DFT results

Calculations on the (11-1) surface of Zn4O(AsO4)2 (P21/c) with DFT-r2SCAN yield a surface energy of 0.59 J/m2.
With DFT-r2SCAN, we obtain for orthorhombic Mo1 Ta2 Ti1 (Immm, No. 71) a density of 12.26 g/cm³, an energy above competing phases of 52 meV/atom, a cohesive energy of 6.62 eV/atom and a states at Fermi level of 1.01 per eV per atom.